Computed values

Task: estimate the HSE06 on r2SCAN geometries result for an O atom (bonded to 2 In and 1 Ga; 3.87 Å from the defect) at an O vacancy (charge 0; the missing O was bonded to 2 In and 2 Zn; nearest metals In at 1.3 Å, In at 1.8 Å, Zn at 2.3 Å, Zn at 2.7 Å and Ga at 3.5 Å) in amorphous In-Ga-Zn-O (In:Ga:Zn = 2:1:1) (remark: such values missed their lab check; a learned potential made the glass; includes a lasting rearrangement of the glass).
Answer: ¹⁷O NMR quadrupolar coupling parameter C_Q 6.03 MHz

Q: What does HSE06 on r2SCAN geometries give for an O atom (bonded to 1 In and 3 Zn; 3.94 Å from the defect) at interstitial H (charge +1; as a hydroxyl; nearest metals Zn at 2.3 Å, Zn at 2.4 Å, In at 2.7 Å, In at 2.8 Å and Ga at 2.9 Å) in amorphous In-Ga-Zn oxide (In:Ga:Zn = 4:2:3) (remark: such values missed their lab check; a learned potential made the glass; the structure isn't a minimum in HSE06; includes a lasting rearrangement of the glass)?
A: The ¹⁷O NMR quadrupolar coupling parameter C_Q is -1.48 MHz.

Q: What does HSE06 on r2SCAN geometries give for an O atom (bonded to 1 In, 1 Ga and 1 Zn; 3.22 Å from the defect) at an O vacancy (charge 0; the missing O was bonded to 3 Ga; nearest metals Ga at 1.6 Å, Ga at 1.7 Å, Ga at 2.4 Å, Ga at 2.8 Å and Ga at 3.2 Å) in amorphous In-Ga-Zn oxide (In:Ga:Zn = 1:4:1) (remark: such values missed their lab check; a learned potential made the glass)?
A: The ¹⁷O NMR quadrupolar coupling parameter C_Q is 5.48 MHz.

Task: estimate the LAK on r2SCAN geometries result for an O atom (bonded to 2 In, 1 Ga and 1 Zn at 1.82 to 2.27 Å) in amorphous In-Ga-Zn-O (In:Ga:Zn = 1:1:2) (defect-free, quenched sample 2) (remark: such values missed their lab check; a learned potential made the glass).
Answer: ¹⁷O NMR quadrupolar coupling parameter C_Q -2.89 MHz

Q: What does HSE06 on r2SCAN geometries give for an O atom (bonded to 3 Ga at 1.85 to 1.91 Å) in Ga₂O₃ (amorphous) (defect-free, quenched sample 2) (remark: such values missed their lab check; a learned potential made the glass)?
A: The ¹⁷O NMR quadrupolar coupling parameter C_Q is 5.55 MHz.

Task: estimate the DFT-r2SCAN result for an O atom (bonded to 3 Ga; 2.77 Å from the defect) at interstitial H (charge -1; as a hydroxyl; nearest metals Ga at 2.4 Å, Ga at 2.6 Å, Ga at 2.6 Å, Ga at 2.8 Å and Zn at 2.8 Å) in a-GaZnO (Ga:Zn = 5:1) (remark: such values missed their lab check; a learned potential made the glass; it may ionize in a larger cell; metals trap two of the electrons, and in HSE06 such forms are almost never as stable as charge +1; includes a lasting rearrangement of the glass; the sign means little, as η is near 1).
Answer: ¹⁷O NMR quadrupolar coupling parameter C_Q 3.76 MHz and asymmetry parameter of the nuclear quadrupole interaction 0.90

Q: What does DFT-r2SCAN give for an O atom (bonded to 4 Zn; 3.52 Å from the defect) at interstitial H (charge -1; as a hydroxyl; nearest metals Zn at 2.4 Å, Zn at 2.4 Å, Zn at 2.6 Å, Zn at 2.8 Å and Zn at 2.9 Å) in amorphous In-Zn oxide (In:Zn = 1:5) (remark: such values missed their lab check; a learned potential made the glass; it may ionize in a larger cell; metals trap two of the electrons, and in HSE06 such forms are almost never as stable as charge +1; includes a lasting rearrangement of the glass)?
A: The ¹⁷O NMR quadrupolar coupling parameter C_Q is 0.81 MHz and the asymmetry parameter of the nuclear quadrupole interaction is 0.75.

Task: estimate the HSE06 on r2SCAN geometries result for an O atom (bonded to 2 In and 2 Zn; 3.22 Å from the defect) at an O vacancy (charge 0; the missing O was bonded to 2 In and 1 Zn; nearest metals Zn at 1.7 Å, In at 1.9 Å, In at 2.1 Å, In at 3.3 Å and Zn at 3.5 Å) in amorphous In-Ga-Zn oxide (In:Ga:Zn = 2:1:3) (remark: such values missed their lab check; a learned potential made the glass; it may ionize in a larger cell).
Answer: ¹⁷O NMR quadrupolar coupling parameter C_Q -1.99 MHz

Q: What does HSE06 on r2SCAN geometries give for an O atom (bonded to 2 In, 1 Ga and 1 Zn; 2.87 Å from the defect) at interstitial H (charge +1; as a hydroxyl; nearest metals Ga at 2.3 Å, Zn at 2.5 Å, In at 2.5 Å, Ga at 2.6 Å and Zn at 2.9 Å) in amorphous In-Ga-Zn oxide (In:Ga:Zn = 2:1:2) (remark: such values missed their lab check; a learned potential made the glass)?
A: The ¹⁷O NMR quadrupolar coupling parameter C_Q is 2.82 MHz.

Task: estimate the LAK on r2SCAN geometries result for an O atom (bonded to 1 In, 1 Ga and 1 Zn at 1.83 to 2.10 Å) in amorphous In-Ga-Zn-O (In:Ga:Zn = 2:2:1) (defect-free, quenched sample 8) (remark: such values missed their lab check; a learned potential made the glass).
Answer: ¹⁷O NMR quadrupolar coupling parameter C_Q 3.78 MHz

Q: What does HSE06 on r2SCAN geometries give for an O atom (bonded to 5 In; 2.93 Å from the defect) at interstitial H (charge -1; as a hydroxyl; nearest metals In at 2.6 Å, In at 2.7 Å, In at 2.8 Å, In at 2.9 Å and In at 2.9 Å) in a-InZnO (In:Zn = 5:1) (remark: such values missed their lab check; a learned potential made the glass; it may ionize in a larger cell; metals trap two of the electrons, and in HSE06 such forms are almost never as stable as charge +1; includes a lasting rearrangement of the glass)?
A: The ¹⁷O NMR quadrupolar coupling parameter C_Q is -1.88 MHz.

Q: What does HSE06 on r2SCAN geometries give for an O atom (bonded to 3 In and 1 Ga at 1.95 to 2.30 Å) in a-InGaO (In:Ga = 2:1) (defect-free, quenched sample 1) (remark: such values missed their lab check; a learned potential made the glass)?
A: The ¹⁷O NMR quadrupolar coupling parameter C_Q is -1.49 MHz.

Q: What does LAK on r2SCAN geometries give for an O atom (bonded to 3 In and 1 Ga; 3.63 Å from the defect) at interstitial H (charge +1; as a hydroxyl; nearest metals In at 2.7 Å, In at 2.8 Å, In at 2.8 Å, In at 3.0 Å and In at 3.0 Å) in a-InGaO (In:Ga = 3:1) (remark: such values missed their lab check; a learned potential made the glass; includes a lasting rearrangement of the glass)?
A: The ¹⁷O NMR quadrupolar coupling parameter C_Q is 1.57 MHz.

Q: What does HSE06 on r2SCAN geometries give for an O atom (bonded to 2 In and 1 Ga at 1.84 to 2.29 Å) in melt-quenched amorphous InGaZnO₄ (quench rate 270 K/ps) (defect-free, quenched sample 6) (remark: such values missed their lab check; a learned potential made the glass)?
A: The ¹⁷O NMR quadrupolar coupling parameter C_Q is 6.10 MHz.

Task: estimate the DFT-r2SCAN result for an O atom (bonded to 1 In and 3 Zn; 3.21 Å from the defect) at an O vacancy holding one H (charge -1; as H on metal; the missing O was bonded to 1 In and 2 Zn; nearest metals Zn at 1.8 Å, Zn at 2.0 Å, In at 2.2 Å, In at 3.2 Å and Zn at 3.3 Å) in a-InZnO (In:Zn = 1:2) (remark: such values missed their lab check; a learned potential made the glass; it may ionize in a larger cell; metals trap two of the electrons, and in HSE06 such forms are almost never as stable as charge +1).
Answer: ¹⁷O NMR quadrupolar coupling parameter C_Q -2.48 MHz and asymmetry parameter of the nuclear quadrupole interaction 0.44

Task: estimate the HSE06 on r2SCAN geometries result for an O atom (bonded to 1 Ga and 2 Zn; 2.95 Å from the defect) at interstitial H (charge -1; as H on metal; nearest metals Zn at 1.6 Å, Zn at 1.6 Å, In at 2.7 Å, Zn at 3.1 Å and Zn at 3.2 Å) in amorphous In-Ga-Zn-O (In:Ga:Zn = 1:3:6) (remark: such values missed their lab check; a learned potential made the glass; usually not the lowest form at this charge; includes a lasting rearrangement of the glass).
Answer: ¹⁷O NMR quadrupolar coupling parameter C_Q 5.46 MHz

Task: estimate the DFT-r2SCAN result for an O atom (bonded to 3 In and 1 Ga at 1.88 to 2.26 Å) in amorphous In-Ga-Zn oxide (In:Ga:Zn = 5:1:6) (defect-free, quenched sample 4) (remark: such values missed their lab check; a learned potential made the glass).
Answer: ¹⁷O NMR quadrupolar coupling parameter C_Q -1.95 MHz and asymmetry parameter of the nuclear quadrupole interaction 0.76

Q: What does DFT-r2SCAN give for an O atom (bonded to 4 In; 3.75 Å from the defect) at an O vacancy (charge 0; the missing O was bonded to 2 In and 1 Zn; nearest metals In at 2.0 Å, Zn at 2.1 Å, In at 2.6 Å, In at 2.7 Å and Ga at 3.4 Å) in amorphous In-Ga-Zn-O (In:Ga:Zn = 3:1:1) (remark: such values missed their lab check; a learned potential made the glass; it may ionize in a larger cell)?
A: The ¹⁷O NMR quadrupolar coupling parameter C_Q is -2.67 MHz and the asymmetry parameter of the nuclear quadrupole interaction is 0.89.

Q: What does HSE06 on r2SCAN geometries give for an O atom (bonded to 2 In and 1 Ga at 1.82 to 2.23 Å) in amorphous In-Ga-Zn oxide (In:Ga:Zn = 1:3:2) (defect-free, quenched sample 3) (remark: such values missed their lab check; a learned potential made the glass)?
A: The ¹⁷O NMR quadrupolar coupling parameter C_Q is 4.15 MHz.

Task: estimate the LAK on r2SCAN geometries result for an O atom (bonded to 3 In and 1 Zn at 2.01 to 2.21 Å) in amorphous In-Ga-Zn-O (In:Ga:Zn = 1:1:4) (defect-free, quenched sample 4) (remark: such values missed their lab check; a learned potential made the glass).
Answer: ¹⁷O NMR quadrupolar coupling parameter C_Q 1.60 MHz

Q: What does HSE06 on r2SCAN geometries give for an O atom (bonded to 2 In and 1 Ga; 2.76 Å from the defect) at an O vacancy (charge 0; the missing O was bonded to 1 In, 1 Ga and 1 Zn; nearest metals Ga at 1.6 Å, Zn at 1.8 Å, In at 2.0 Å, Zn at 3.4 Å and Ga at 3.5 Å) in amorphous In-Ga-Zn-O (In:Ga:Zn = 1:2:1) (remark: such values missed their lab check; a learned potential made the glass)?
A: The ¹⁷O NMR quadrupolar coupling parameter C_Q is -3.63 MHz.

Q: What does LAK on r2SCAN geometries give for an O atom (bonded to 4 In; 3.37 Å from the defect) at an O vacancy holding one H (charge -1; as H on metal; the missing O was bonded to 4 In; nearest metals In at 2.2 Å, In at 2.4 Å, In at 2.5 Å, In at 2.6 Å and In at 2.6 Å) in amorphous In-Ga-Zn-O (In:Ga:Zn = 10:1:1) (remark: such values missed their lab check; a learned potential made the glass; it may ionize in a larger cell; metals trap two of the electrons, and in HSE06 such forms are almost never as stable as charge +1)?
A: The ¹⁷O NMR quadrupolar coupling parameter C_Q is -2.06 MHz.

Task: estimate the LAK on r2SCAN geometries result for an O atom (bonded to 1 In and 2 Ga; 1.85 Å from the defect) at interstitial H (charge +1; as a hydroxyl; nearest metals In at 2.6 Å, Ga at 2.8 Å, In at 2.8 Å, Ga at 3.0 Å and Ga at 3.0 Å) in a-InGaO (In:Ga = 1:1) (remark: such values missed their lab check; a learned potential made the glass).
Answer: ¹⁷O NMR quadrupolar coupling parameter C_Q 3.34 MHz

Q: What does LAK on r2SCAN geometries give for an O atom (bonded to 2 Ga and 1 Zn; 2.75 Å from the defect) (the lower in coupling of 2 such) at an O vacancy (charge +2; the missing O was bonded to 1 Ga and 2 Zn; nearest metals Zn at 2.1 Å, Ga at 2.5 Å, Zn at 2.5 Å, Ga at 2.6 Å and Ga at 3.7 Å) in amorphous Ga-Zn oxide (Ga:Zn = 1:2) (remark: such values missed their lab check; a learned potential made the glass)?
A: The ¹⁷O NMR quadrupolar coupling parameter C_Q is 4.01 MHz.